Compound, Space group, System, Functional, Remark, Result
BiCa4ITe2 (100) surface, I4/mmm, thickness t = 12.7 Å, DFT (LDA), -, ionization potential 4.5 eV
tin(II) bromide, P63/m, "Br_i (q = 0) center, 36-atom simulation cell, Sn-rich chemical potentials", r2SCAN+rVV10, -, formation energy 2.3 eV
P3PdSi2, Imm2, "Vac_P (q = 0) center (next to 1 Pd and 3 Si), periodic cell with 30 atoms", DFT (r2SCAN), "doubtful: the average over energy may be far from the value at the Fermi level itself, and can even change the other way", density of states within about 0.4 eV of the Fermi level 0.205 states/eV per atom
CdSeTeZn, I212121, "Bi_Se center (site 2 of 2), 1 of 8 replaced", mBEEF, doubtful: it includes the strain energy of another functional's geometry, substitution energy 2.2 eV
Ag2InZn (100) surface, I4/mmm, thickness t = 6.2 Å, r2SCAN+SOC, doubtful, density of states within about 0.2 eV of the Fermi level 0.466 states/eV per atom
FePd5 (010) surface, Cmmm, thickness t = 11.4 Å, PET-OMat-S (machine-learned potential), -, surface energy 1.5 J/m2
Au4Cu3NiSn4, Pmmm, "Sn_i (q = 0) center, periodic cell with 24 atoms", WC, -, density of states within about 0.4 eV of the Fermi level 0.373 states/eV per atom
V2WRh, P4/mmm, "(110) surface, 8.6 Å film", hybrid DFT (HSE06), -, density of states within about 0.2 eV of the Fermi level 0.632 states/eV per atom
CN3VW3 (11-20) surface, P3m1, thickness t = 7.1 Å, DFT (r2SCAN), -, surface energy 2.7 J/m2
Pt6Cu5Sb, -, "(001) film, about 12 Å thick (on the ordered crystal's own axes), with Au for the outermost Cu", vdW-DF-C09, -, work function 5.6 eV
CoCuNi2 (110) surface, P4/mmm, thickness t = 5.2 Å, PET-OMat-S (machine-learned potential), -, surface energy 2.3 J/m2
N8Sc3Zr5, R-3m, "Vac_Zr (q = 0) center (site 2 of 3), 32-atom supercell, elemental reference states", MACE-MPA-0 (machine-learned potential), -, formation energy 3.7 eV
O5RuW, Amm2, "P_O center (next to 2 Ru and 1 W), 1 of 20 replaced", AM05, -, density of states within about 0.4 eV of the Fermi level 0.254 states/eV per atom
NbTa8, I4/mmm, "O_i (q = 0) center, 27-atom simulation cell, Nb-rich chemical potentials", mBEEF, doubtful: it includes the strain energy of another functional's geometry, formation energy -3.9 eV
rocksaline MgMoN2, -, "Cr_Mg center, 1 of 8 replaced", r2SCAN+rVV10, -, net spin moment of the cell 4 μB; largest spin moment on one atom 3.005 μB
A15 trivanadium silicide, -, "Pd_Si center, 1 of 8 replaced", DFT (r2SCAN), -, density of states within about 0.4 eV of the Fermi level 1.069 states/eV per atom